First-principles data

r²SCAN+rVV10 with HSE06 band edges predicts that Ca5Ga2Sb6 (Pbam) has a p-type limit of EF − EV of -0.70 eV and an n-type pinning energy below the conduction band minimum of -0.46 eV.
r²SCAN with HSE06 band edges predicts that cubic antiperovskite Ca3GeO (Pm-3m) has a p-type limit of EF − EV of -1.06 eV and an n-type pinning energy below the conduction band minimum of -0.22 eV.
r²SCAN with HSE06 band edges gives delafossite AgScO2 (R-3m) (remark: only lower bounds) a p-type limit of EF − EV of -0.57 eV and an n-type pinning energy below the conduction band minimum of 1.15 eV.
r²SCAN with HSE06 band edges gives IrPTe (Pbca) a p-type limit of EF − EV of 0.27 eV and an n-type pinning energy below the conduction band minimum of -0.01 eV.
r²SCAN+rVV10 with HSE06 band edges gives Y2Se3 (Fddd) a p-type limit of EF − EV of 0.71 eV and an n-type pinning energy below the conduction band minimum of -0.87 eV.
r²SCAN with HSE06 band edges predicts that Na5Nd4Si4O16F (I-4) (remark: only lower bounds) has a p-type limit of EF − EV of 1.85 eV and an n-type pinning energy below the conduction band minimum of 1.09 eV.
r²SCAN with HSE06 band edges predicts that MgPd2PtO6 (Cmmm) has a p-type limit of EF − EV of -0.47 eV and an n-type pinning energy below the conduction band minimum of -0.05 eV.
r²SCAN with HSE06 band edges predicts that pyrochlore La2Hf2O7 (Fd-3m) has a p-type limit of EF − EV of 1.15 eV and an n-type pinning energy below the conduction band minimum of 0.77 eV.
r²SCAN with HSE06 band edges gives ordered Hg0.5Cd0.25Zn0.25S (I-42m) a p-type limit of EF − EV of 0.05 eV and an n-type pinning energy below the conduction band minimum of -0.48 eV.
r²SCAN+rVV10 with HSE06 band edges gives MoSeS (P-6m2) (remark: only lower bounds) a p-type limit of EF − EV of -1.39 eV and an n-type pinning energy below the conduction band minimum of -1.61 eV.
r²SCAN with HSE06 band edges predicts that trirutile ZnTa2O6 has a p-type limit of EF − EV of 2.02 eV and an n-type pinning energy below the conduction band minimum of 0.67 eV.
r²SCAN+rVV10 with HSE06 band edges gives Ca4Bi2O (I4/mmm) a p-type limit of EF − EV of -0.75 eV and an n-type pinning energy below the conduction band minimum of -0.40 eV.